## SnHgCu₂Se₂S₂ (space group C2)
r2SCAN results
total magnetic moment per atom: 0.00 Bohr magnetons per atom

## Sm3CuO (space group Cmcm)
r2SCAN results
remark: 4f moments left out
total magnetic moment per atom: 0.06 Bohr magnetons per atom